Formula & Case & Theory & Remark & Result \\
\hline
tetragonal SnO₂ (P42/mnm) with 4.17% of the Sn atoms replaced by Se (1.1×10²¹ cm⁻³) & periodic dopants in the neutral charge state, lattice vectors of the r2SCAN-relaxed undoped host, spin-orbit effects omitted & TASK on r2SCAN geometries & not checked against measurements & shift of the valence band edge on doping (aligned at the host's cores) 0.011 eV; spectral weight kept by the valence band edge 100 %; share of the valence band edge on Se 0.0 % \\
Te-doped InGaZnO₄ (R3m, 11.1% of Ga sites substituted, 1.4×10²¹ cm⁻³) & Ga/Zn layer-ordered crystal, periodic neutral dopants on Cs sites, pristine r2SCAN cell, no SOC & HSE06 on r2SCAN geometries & not checked against measurements; another form is close in energy, and other methods may prefer it & shift of the valence band edge on doping (aligned at the host's cores) 0.007 eV; spectral weight kept by the valence band edge 90 %; share of the valence band edge on Te 0.2 %; spin splitting of the valence band edge (minority minus majority) 0.011 eV \\
GaN (P63mc) with Sn on 1.39% of the N sites (6.1×10²⁰ cm⁻³) & periodic array of neutral dopants, at the undoped r2SCAN lattice, no spin-orbit coupling & TASK on r2SCAN geometries & not checked against measurements & shift of the valence band edge on doping (aligned at the host's cores) -0.056 eV; spectral weight kept by the valence band edge 83 %; share of the valence band edge on Sn 0.5 %; spin splitting of the valence band edge (minority minus majority) 0.008 eV; shift of the conduction band edge on doping (aligned at the host's cores) 0.034 eV; spectral weight kept by the conduction band edge 95 % \\
Li-doped ZnTe (F-43m, 2.8×10²⁰ cm⁻³, 1.56% of Zn sites substituted) & regular array of uncharged dopant atoms, r2SCAN+rVV10-optimized cell of the undoped host, spin-orbit effects omitted & TASK on r2SCAN geometries & not checked against measurements & shift of the valence band edge on doping (aligned at the host's cores) 0.029 eV; spectral weight kept by the valence band edge 98 %; share of the valence band edge on Li 0.2 %; shift of the conduction band edge on doping (aligned at the host's cores) 0.031 eV; spectral weight kept by the conduction band edge 96 %; share of the conduction band edge on Li 0.0 % \\
Pmc21 MgZnO₂ doped with 1.3×10^21 cm^-3 Al on Zn sites (6.25% substitution) & ordered alloy, neutral dopants in a periodic supercell, undoped r2SCAN lattice parameters, without SOC & HSE06 on r2SCAN geometries & not checked against measurements & shift of the valence band edge on doping (aligned at the host's cores) -0.040 eV; spectral weight kept by the valence band edge 89 %; share of the valence band edge on Al 0.0 %; shift of the conduction band edge on doping (aligned at the host's cores) -0.196 eV; spectral weight kept by the conduction band edge 100 %; share of the conduction band edge on Al 1.2 % \\
crystalline AlAs (F-43m) containing 6.25 Te_As impurities per hundred As sites (1.4×10²¹ cm⁻³) & periodic dopants in the neutral charge state, lattice vectors of the r2SCAN-relaxed undoped host, spin-orbit effects omitted & HSE06 on r2SCAN geometries & not checked against measurements & shift of the valence band edge on doping (aligned at the host's cores) -0.093 eV; spectral weight kept by the valence band edge 100 %; share of the valence band edge on Te 6.1 %; shift of the conduction band edge on doping (aligned at the host's cores) -0.131 eV; spectral weight kept by the conduction band edge 99 %; share of the conduction band edge on Te 4.2 % \\
AlP (F-43m) with Be on 3.12% of the Al sites (7.6×10²⁰ cm⁻³) & periodic array of neutral dopants, at the undoped r2SCAN lattice, no spin-orbit coupling & HSE06 on r2SCAN geometries & not checked against measurements & shift of the valence band edge on doping (aligned at the host's cores) 0.118 eV; spectral weight kept by the valence band edge 98 %; share of the valence band edge on Be 1.0 %; shift of the conduction band edge on doping (aligned at the host's cores) 0.077 eV; spectral weight kept by the conduction band edge 100 %; share of the conduction band edge on Be 0.8 % \\
cubic ZnS (F-43m) with Ga on 6.25% of the Zn sites (1.6×10²¹ cm⁻³) & periodic array of neutral dopants, at the undoped r2SCAN lattice, no spin-orbit coupling & HSE06 on r2SCAN geometries & not checked against measurements & shift of the valence band edge on doping (aligned at the host's cores) -0.025 eV; spectral weight kept by the valence band edge 99 %; share of the valence band edge on Ga 0.5 %; spin splitting of the valence band edge (minority minus majority) 0.036 eV \\
wurtzite-structure CdSe (P6₃mc) with an Cl concentration of 1.1×10²¹ cm⁻³, i.e. 6.25% of the Se replaced & regular array of uncharged dopant atoms, r2SCAN+rVV10-optimized cell of the undoped host, spin-orbit effects omitted & TASK on r2SCAN geometries & not checked against measurements & shift of the valence band edge on doping (aligned at the host's cores) -0.051 eV; spectral weight kept by the valence band edge 86 %; share of the valence band edge on Cl 0.2 %; shift of the conduction band edge on doping (aligned at the host's cores) -0.186 eV; spectral weight kept by the conduction band edge 98 %; share of the conduction band edge on Cl 2.0 % \\
AlP (F-43m) with Sn on 3.12% of the Al sites (7.6×10²⁰ cm⁻³) & periodic array of neutral dopants, at the undoped r2SCAN lattice, no spin-orbit coupling & DFT (r2SCAN) & not checked against measurements & shift of the valence band edge on doping (aligned at the host's cores) -0.041 eV; spectral weight kept by the valence band edge 99 %; share of the valence band edge on Sn 0.8 %; shift of the conduction band edge on doping (aligned at the host's cores) -0.058 eV; spectral weight kept by the conduction band edge 99 %; share of the conduction band edge on Sn 5.1 % \\
heavily doped β-Ga₂O₃ (C2/m) in which Se occupies 1.11% of the O positions (N_Se = 6.3×10²⁰ cm⁻³) & q = 0 dopants in a periodic supercell, 3 Ga first neighbours incl. 1 tetrahedral Ga, undoped-host r2SCAN lattice parameters, scalar-relativistic & LAK on r2SCAN geometries & not checked against measurements & shift of the valence band edge on doping (aligned at the host's cores) -0.052 eV; spectral weight kept by the valence band edge 81 %; share of the valence band edge on Se 0.9 %; shift of the conduction band edge on doping (aligned at the host's cores) 0.065 eV; spectral weight kept by the conduction band edge 98 %; share of the conduction band edge on Se 0.7 % \\
In-doped CdTe (F-43m, 9.0×10²⁰ cm⁻³, 6.25% of Cd sites substituted) & regular array of uncharged dopant atoms, r2SCAN+rVV10-optimized cell of the undoped host, spin-orbit effects omitted & DFT (r2SCAN) & not checked against measurements; its carriers are neither clearly free nor bound & shift of the valence band edge on doping (aligned at the host's cores) -0.030 eV; spectral weight kept by the valence band edge 99 %; share of the valence band edge on In 0.4 %; spin splitting of the valence band edge (minority minus majority) 0.017 eV; shift of the conduction band edge on doping (aligned at the host's cores) -0.207 eV; spectral weight kept by the conduction band edge 85 % \\
crystalline GaSb (F-43m) containing 6.25 Ge_Ga impurities per hundred Ga sites (1.1×10²¹ cm⁻³) & regular array of uncharged dopant atoms, r2SCAN+rVV10-optimized cell of the undoped host, spin-orbit effects omitted & DFT (r2SCAN) & not checked against measurements & shift of the valence band edge on doping (aligned at the host's cores) -0.068 eV; spectral weight kept by the valence band edge 99 %; share of the valence band edge on Ge 1.1 %; shift of the conduction band edge on doping (aligned at the host's cores) -0.274 eV; spectral weight kept by the conduction band edge 82 %; share of the conduction band edge on Ge 8.3 % \\
La-doped InGaZnO₄ (R3m, 11.1% of In sites substituted, 1.4×10²¹ cm⁻³) & periodically doped crystal, Ga and Zn segregated by layer, neutral dopants, cell held at the pristine r2SCAN size and shape, no spin-orbit interaction & DFT (r2SCAN) & not checked against measurements & shift of the valence band edge on doping (aligned at the host's cores) 0.007 eV; spectral weight kept by the valence band edge 97 %; share of the valence band edge on La 0.1 %; shift of the conduction band edge on doping (aligned at the host's cores) 0.166 eV; spectral weight kept by the conduction band edge 93 %; share of the conduction band edge on La 0.4 % \\
Pmc21 MgZnO₂ doped with 1.3×10^21 cm^-3 Ce on Mg sites (6.25% substitution) & ordered alloy, neutral dopants in a periodic supercell, undoped r2SCAN lattice parameters, without SOC & DFT (r2SCAN) & not checked against measurements; dopant states pin the Fermi level, so the carrier count is an estimate & shift of the valence band edge on doping (aligned at the host's cores) -0.051 eV; spectral weight kept by the valence band edge 93 %; share of the valence band edge on Ce 0.2 %; spin splitting of the valence band edge (minority minus majority) 0.001 eV; shift of the conduction band edge on doping (aligned at the host's cores) -0.028 eV; spectral weight kept by the conduction band edge 93 % \\
Si₃Ge (P-4m2) with a substitutional In concentration of 3.8×10²⁰/cm³ (3.12% of Ge lattice sites) & ordered alloy, neutral dopants in a periodic supercell, undoped r2SCAN lattice parameters, without SOC & HSE06 on r2SCAN geometries & not checked against measurements & shift of the valence band edge on doping (aligned at the host's cores) 0.156 eV; spectral weight kept by the valence band edge 82 %; share of the valence band edge on In 6.5 %; shift of the conduction band edge on doping (aligned at the host's cores) 0.026 eV; spectral weight kept by the conduction band edge 98 %; share of the conduction band edge on In 1.0 % \\
MgZnO2 (Pmc21) with W on 6.25% of the Mg sites (1.3×10²¹ cm⁻³) & ordered alloy, periodic array of neutral dopants, at the undoped r2SCAN lattice, site symmetry m, no spin-orbit coupling & TASK on r2SCAN geometries & not checked against measurements; another form is close in energy, and other methods may prefer it & shift of the valence band edge on doping (aligned at the host's cores) -0.028 eV; spectral weight kept by the valence band edge 86 %; share of the valence band edge on W 0.1 %; spin splitting of the valence band edge (minority minus majority) 0.005 eV \\
Be-doped InSb (F-43m, 9.0×10²⁰ cm⁻³, 6.25% of In sites substituted) & regular array of uncharged dopant atoms, r2SCAN+rVV10-optimized cell of the undoped host, spin-orbit effects omitted & DFT (r2SCAN) & not checked against measurements & shift of the valence band edge on doping (aligned at the host's cores) 0.051 eV; spectral weight kept by the valence band edge 97 %; share of the valence band edge on Be 0.7 %; shift of the conduction band edge on doping (aligned at the host's cores) 0.110 eV; spectral weight kept by the conduction band edge 99 %; share of the conduction band edge on Be 2.0 % \\
heavily doped β-Ga₂O₃ (C2/m) in which S occupies 1.11% of the O positions (N_S = 6.3×10²⁰ cm⁻³) & q = 0 dopants in a periodic supercell, 3 Ga first neighbours incl. 1 tetrahedral Ga, undoped-host r2SCAN lattice parameters, scalar-relativistic & LAK on r2SCAN geometries & not checked against measurements & shift of the valence band edge on doping (aligned at the host's cores) -0.047 eV; spectral weight kept by the valence band edge 78 %; share of the valence band edge on S 4.4 %; shift of the conduction band edge on doping (aligned at the host's cores) 0.061 eV; spectral weight kept by the conduction band edge 99 %; share of the conduction band edge on S 0.7 % \\
Ia-3 phase of In₂O₃ with titanium incorporated at 1.56% of its indium sites (4.8×10²⁰ dopants per cm³) & uncharged dopants in a regular array, each next to 6 oxygen atoms, r2SCAN lattice as before doping, point symmetry 2 at the dopant, SOC ignored & TASK on r2SCAN geometries & not checked against measurements; another form is close in energy, and other methods may prefer it & shift of the valence band edge on doping (aligned at the host's cores) -0.019 eV; spectral weight kept by the valence band edge 96 %; share of the valence band edge on Ti 0.0 %; shift of the conduction band edge on doping (aligned at the host's cores) -0.002 eV; spectral weight kept by the conduction band edge 99 %; share of the conduction band edge on Ti 0.3 % \\
lanthanum-doped cubic SrTiO₃ (space group Pm-3m), 3.7% Sr-site substitution, 6.2×10²⁰ cm⁻³ & periodic dopants in the neutral charge state, lattice vectors of the r2SCAN-relaxed undoped host, spin-orbit effects omitted & DFT (r2SCAN) & not checked against measurements; forms that distort the whole host were lower & shift of the valence band edge on doping (aligned at the host's cores) -0.035 eV; spectral weight kept by the valence band edge 100 %; share of the valence band edge on La 0.1 %; shift of the conduction band edge on doping (aligned at the host's cores) 0.036 eV; spectral weight kept by the conduction band edge 100 %; share of the conduction band edge on La 0.1 % \\
crystalline InAs (F-43m) containing 6.25 Ca_In impurities per hundred In sites (1.1×10²¹ cm⁻³) & regular array of uncharged dopant atoms, r2SCAN+rVV10-optimized cell of the undoped host, spin-orbit effects omitted & DFT (r2SCAN) & not checked against measurements & shift of the valence band edge on doping (aligned at the host's cores) 0.013 eV; spectral weight kept by the valence band edge 95 %; share of the valence band edge on Ca 3.0 %; shift of the conduction band edge on doping (aligned at the host's cores) 0.267 eV; spectral weight kept by the conduction band edge 86 %; share of the conduction band edge on Ca 0.5 % \\
Ia-3 phase of In₂O₃ with cerium incorporated at 3.12% of its indium sites (9.5×10²⁰ dopants per cm³) & uncharged dopants in a regular array, each next to 6 oxygen atoms, r2SCAN lattice as before doping, point symmetry 2 at the dopant, SOC ignored & TASK on r2SCAN geometries & not checked against measurements; another form is close in energy, and other methods may prefer it; dopant states pin the Fermi level, so the carrier count is an estimate & shift of the valence band edge on doping (aligned at the host's cores) -0.039 eV; spectral weight kept by the valence band edge 96 %; share of the valence band edge on Ce 0.5 %; spin splitting of the valence band edge (minority minus majority) 0.000 eV; shift of the conduction band edge on doping (aligned at the host's cores) 0.083 eV; spectral weight kept by the conduction band edge 95 % \\
cubic BN (F-43m) with S/(S+N) = 3.12% (2.7×10²¹ cm⁻³) & periodic dopants in the neutral charge state, lattice vectors of the r2SCAN-relaxed undoped host, spin-orbit effects omitted & LAK on r2SCAN geometries & not checked against measurements & shift of the valence band edge on doping (aligned at the host's cores) 0.017 eV; spectral weight kept by the valence band edge 98 %; share of the valence band edge on S 4.0 %; shift of the conduction band edge on doping (aligned at the host's cores) -0.286 eV; spectral weight kept by the conduction band edge 98 %; share of the conduction band edge on S 8.1 % \\
Fd-3m Si_(1−x)Be_x with x = 0.781% (3.9×10²⁰ substitutional Be atoms per cm³) & periodic dopants in the neutral charge state, lattice vectors of the r2SCAN-relaxed undoped host, spin-orbit effects omitted & HSE06 on r2SCAN geometries & not checked against measurements & shift of the valence band edge on doping (aligned at the host's cores) 0.179 eV; spectral weight kept by the valence band edge 85 %; share of the valence band edge on Be 4.8 %; shift of the conduction band edge on doping (aligned at the host's cores) 0.048 eV; spectral weight kept by the conduction band edge 99 %; share of the conduction band edge on Be 0.2 % \\
C-doped GaP (F-43m, 7.7×10²⁰ cm⁻³, 3.12% of P sites substituted) & periodic dopants in the neutral charge state, lattice vectors of the r2SCAN-relaxed undoped host, spin-orbit effects omitted & DFT (r2SCAN) & not checked against measurements & shift of the valence band edge on doping (aligned at the host's cores) 0.046 eV; spectral weight kept by the valence band edge 99 %; share of the valence band edge on C 2.2 %; shift of the conduction band edge on doping (aligned at the host's cores) 0.050 eV; spectral weight kept by the conduction band edge 98 %; share of the conduction band edge on C 0.4 % \\
Al-doped GaP (F-43m, 7.7×10²⁰ cm⁻³, 3.12% of Ga sites substituted) & periodic dopants in the neutral charge state, lattice vectors of the r2SCAN-relaxed undoped host, spin-orbit effects omitted & HSE06 on r2SCAN geometries & not checked against measurements & shift of the valence band edge on doping (aligned at the host's cores) -0.015 eV; spectral weight kept by the valence band edge 100 %; share of the valence band edge on Al 0.4 %; shift of the conduction band edge on doping (aligned at the host's cores) -0.012 eV; spectral weight kept by the conduction band edge 99 %; share of the conduction band edge on Al 1.3 % \\
diamond-cubic Si (Fd-3m) with 3.12% of its atoms replaced by Zn (1.5×10²¹ cm⁻³) & periodic dopants in the neutral charge state, lattice vectors of the r2SCAN-relaxed undoped host, spin-orbit effects omitted & DFT (r2SCAN) & not checked against measurements & shift of the valence band edge on doping (aligned at the host's cores) 0.453 eV; spectral weight kept by the valence band edge 77 %; share of the valence band edge on Zn 11 %; shift of the conduction band edge on doping (aligned at the host's cores) 0.176 eV; spectral weight kept by the conduction band edge 97 %; share of the conduction band edge on Zn 2.6 % \\
Ge-doped AlSb (F-43m, 2.7×10²⁰ cm⁻³, 1.56% of Sb sites substituted) & regular array of uncharged dopant atoms, r2SCAN+rVV10-optimized cell of the undoped host, spin-orbit effects omitted & DFT (r2SCAN) & not checked against measurements & shift of the valence band edge on doping (aligned at the host's cores) 0.045 eV; spectral weight kept by the valence band edge 98 %; share of the valence band edge on Ge 2.3 %; shift of the conduction band edge on doping (aligned at the host's cores) 0.023 eV; spectral weight kept by the conduction band edge 100 %; share of the conduction band edge on Ge 0.3 % \\
cubic BN (F-43m) with Se/(Se+N) = 6.25% (5.3×10²¹ cm⁻³) & periodic dopants in the neutral charge state, lattice vectors of the r2SCAN-relaxed undoped host, spin-orbit effects omitted & HSE06 on r2SCAN geometries & not checked against measurements & shift of the valence band edge on doping (aligned at the host's cores) 0.337 eV; spectral weight kept by the valence band edge 81 %; share of the valence band edge on Se 16 %; shift of the conduction band edge on doping (aligned at the host's cores) -0.545 eV; spectral weight kept by the conduction band edge 97 %; share of the conduction band edge on Se 10 % \\
beta-Ga₂O₃ (C2/m) containing 1.6×10²¹ selenium atoms per cubic centimeter in place of 4.17% of its gallium atoms & neutral dopants periodically arranged on Cs sites with 4-fold oxygen coordination, undoped lattice constants from r2SCAN, SOC omitted & LAK on r2SCAN geometries & not checked against measurements; another form is close in energy, and other methods may prefer it & shift of the valence band edge on doping (aligned at the host's cores) 0.007 eV; spectral weight kept by the valence band edge 90 %; share of the valence band edge on Se 0.2 %; spin splitting of the valence band edge (minority minus majority) 0.017 eV; shift of the conduction band edge on doping (aligned at the host's cores) 0.283 eV; spectral weight kept by the conduction band edge 81 % \\
gallium-doped cubic ZnS (space group F-43m), 1.56% Zn-site substitution, 4.0×10²⁰ cm⁻³ & periodic dopants in the neutral charge state, lattice vectors of the r2SCAN-relaxed undoped host, spin-orbit effects omitted & LAK on r2SCAN geometries & not checked against measurements & shift of the valence band edge on doping (aligned at the host's cores) -0.006 eV; spectral weight kept by the valence band edge 100 %; share of the valence band edge on Ga 0.1 %; spin splitting of the valence band edge (minority minus majority) 0.006 eV \\